r2SCAN gives a dilute Al solute in ScB9N (R-3m) (remark: it replaces Sc) a heat of solution ΔH_sol at the solubility limit of 1.05 eV and a solute relaxation volume of -1.2 Å³ per solute atom.

r²SCAN+U predicts that the (010) surface of Gd₄Mo₄O₁₁ (gadolinium molybdenum oxide) (Pbam, No. 55) (Gd termination above Gd and 4 O) has a magnetic moment within the atomic spheres of the uppermost Gd atoms of 6.74 Bohr magnetons and a magnetic moment within the atomic spheres of the uppermost Mo atoms of 1.27 Bohr magnetons.